{"formula": "Ca6Ge2OS", "sg": "Fm-3m", "xc": "r²SCAN", "E_f [eV/atom]": -1.40}